First-principles data

Q: What does DFT (PBEsol) give for intermetallic Ti<sub>9</sub>Al<sub>4</sub>Ga<sub>2</sub> [Cm, no. 8]?
A: The mean distance from Al to its 14 nearest neighbours is 2.932 Å and the mean distance from Ga to its 14 nearest neighbours is 2.930 Å.